First-principles data

Ti5Si3 (titanium silicide) in P63/mcm, hexagonal, Mn5Si3-type structure, in tension along [2-1-10], other stresses relaxed; RPBE; tensile Cauchy stress σ at a strain of 15% 23.0 GPa; tensile Cauchy stress σ at a strain of 17.5% 24.7 GPa; tensile Cauchy stress σ at a strain of 20% 25.3 GPa; tensile Cauchy stress σ at a strain of 20.7% 25.3 GPa; tensile Cauchy stress σ at a strain of 21.2% 25.2 GPa; tensile Cauchy stress σ at a strain of 21.9% 24.8 GPa
Co-Al compound CoAl in Pm-3m, cubic, under a constant hydrostatic tension of 2 GPa, in tension along [111], other stresses relaxed, stress and strain counted from the hydrostatic state; RPBE; tensile Cauchy stress σ at a strain of 30% 24.0 GPa; tensile Cauchy stress σ at a strain of 32.5% 23.5 GPa
WC (tungsten carbide) in P-6m2, hexagonal, WC-type structure, under a constant hydrostatic tension of 2 GPa, in tension along [0001], other stresses relaxed, stress and strain counted from the hydrostatic state; r2SCAN; tensile Cauchy stress σ at a strain of 1% 9.06 GPa; tensile Cauchy stress σ at a strain of 2.5% 21.8 GPa; tensile Cauchy stress σ at a strain of 5% 40.8 GPa; tensile Cauchy stress σ at a strain of 7.5% 57.1 GPa; tensile Cauchy stress σ at a strain of 10% 70.8 GPa
Ru in P63/mmc, hexagonal, ordered alloy with Ni on 1 of 16 Ru sites, neutral Ru15Ni cell of symmetry P-6m2, in tension along [0001], other stresses relaxed; PBEsol; tensile Cauchy stress σ at a strain of 1% 5.61 GPa; tensile Cauchy stress σ at a strain of 2.5% 13.5 GPa; tensile Cauchy stress σ at a strain of 5% 25.0 GPa; tensile Cauchy stress σ at a strain of 7.5% 34.4 GPa; tensile Cauchy stress σ at a strain of 8.8% 37.6 GPa; tensile Cauchy stress σ at a strain of 10% 39.7 GPa